Simulation summary

amorphous Al2O3 with 7.2 OH per nm², MoOF4 adsorbed on a full inhibitor layer of bis(dimethylamino)dimethylsilane (bound by SiMe2(NMe2)2 + H* → SiC4H12N* + C2H7N; 1.8 per nm²), 1.11 nm² cell by rev-vdW-DF2//r²SCAN+rVV10 (remark: not checked against measurements; includes a rearrangement of the surface; one patch of a glass that a learned potential made; the slab has a lower form) → energy change on adsorption of the intact molecule (negative if bound) -1.07 eV
CuAl2(101) slab in I4/mcm, No. 140, outer planes as cut: Cu/Al/Al/Cu at depths of 0.0/0.3/1.5/1.9 Å, axes: 6.0 × 6.0 × 4.9 Å by r²SCAN+rVV10//rev-vdW-DF2 (remark: not checked against measurements; in this method the crystal is unstable against its neighbouring phases) → surface formation energy (at mid-range chemical potentials) 1.93 J/m²
Y,Ti-codoped t-HfO2 (P42/nmc) with 6.25% Y and 3.12% Ti on the cation sublattice and 1.56% of O sites vacant for charge compensation, zero external stress, random alloy modelled by one Hf29Y2TiO63 SQS by DFT-r2SCAN (remark: the same calculation in r2SCAN+rVV10 missed its lab check) → ⟨ε^S⟩, static relative permittivity 44.5, ε_min^S (static, smallest principal value) 20.4, middle eigenvalue of the static dielectric tensor at fixed strain 52.2, highest principal static relative permittivity at constant strain 61.0
(CH3)3CN(a) → CH3C(CH2)(CH3)N(a) + H(a) on the Mo(110) surface with a preadsorbed chlorine density of 7.1 atoms/nm², slab cell with a surface area of 1.12 nm² by optB88-vdW//rev-vdW-DF2 (remark: not checked against measurements; the layer rearranges into a higher form than its reference, and a lower one may exist) → Δ_rE for separately adsorbed species 0.62 eV
sphalerite ZnTe, interstitial tantalum atom (Ta_{i}) by r²SCAN+rVV10 → QTAIM charge of the Ta atom with the defect in the +2 charge state 1.04 e, QTAIM charge of the Ta atom with the defect in the +1 charge state 0.88 e, QTAIM charge of the Ta atom with the defect in the 0 charge state 0.76 e, QTAIM charge of the Ta atom with the defect in the -1 charge state 0.66 e
the gas-phase dissociative electron attachment e⁻ + ZnMe(O2CH) → ZnMe⁻ + O2CH by ωB97M-V//ωB97X-D3(BJ) (remark: not checked against measurements) → thermochemical threshold at 0 K 3.87 eV
the gas-phase reaction HfCpCl3 + C6H5OH → Hf(OC6H5)Cl3 + CpH, second reactant: a molecular model of a phenolic hydroxyl; surface modeled: an oxidised carbon mask, or a resist by PBE0-D3(BJ)//ωB97X-D3(BJ) (remark: not checked against measurements) → ΔH of reaction at 298 K 25.0 kJ/mol
an isolated pair of neutral Sn and Bi atoms, lowest electronic state found, head-on collision, by centre-of-mass energy by scalar-relativistic MP2 (remark: not checked against measurements; lacks spin-orbit coupling, which matters here) → r_min at 1 eV 2.084 Å, r_min at 3 eV 1.990 Å, r_min at 10 eV 1.804 Å, r_min at 30 eV 1.572 Å, r_min at 100 eV 1.293 Å
ferroelectric LiNbO3, tungsten dopant on a niobium site (WNb) by G0W0@r²SCAN + r²SCAN relaxation energies (remark: spin-orbit coupling matters here, and is left out; less sure for a partly filled d or f shell; the host's gap is unsure; not converged with the cell's size; not checked against measurements) → (+/0) CTL above the VBM 4.52 eV
amorphous InGaZnO4 (cooled at 270 K/ps), Ga atom (neighbours O at 1.88, 1.88, 1.98 and 1.99 Å; H at 1.80 Å; nearest metal In at 2.99 Å; 1.8 Å from the defect) at an O vacancy holding one H (charge +1; as H on metal; the missing O was bonded to 1 In, 1 Ga and 1 Zn; nearest metals Ga at 2.0 Å, In at 2.1 Å, Zn at 2.7 Å, In at 3.1 Å and Ga at 3.4 Å) by r²SCAN ΔSCF (remark: not checked against measurements; a learned potential made the glass; without the cell's charged background, about 0.2 eV higher per unit of positive charge) → core-electron binding energy shift ΔCEBE of Ga 2p from the Ga mean in the defect-free film 0.02 eV
gaseous SiMe2(nBu), name: butyldimethylsilicon by binary-encounter-Bethe (BEB) theory on Hartree-Fock orbitals with an ωB97M-V threshold (remark: not checked against measurements) → Maxwellian electron-impact ionization rate coefficient at T_e = 2 eV 8.9e-16 m³/s, Maxwellian electron-impact ionization rate coefficient at T_e = 3 eV 5.1e-15 m³/s, Maxwellian electron-impact ionization rate coefficient at T_e = 5 eV 2.9e-14 m³/s, Maxwellian electron-impact ionization rate coefficient at T_e = 10 eV 1.4e-13 m³/s
gas-phase reaction Sc(OEt)3 + NH3 → Sc(NH2)(OEt)2 + EtOH by r²SCAN-D4//PBE0-D3(BJ) (remark: not checked against measurements; the saddle lies below the separated products; the reactants first form a complex; the barrier from the reactants' complex may be much higher) → ΔH‡ (298 K), one step, relative to separated reactants -31.3 kJ/mol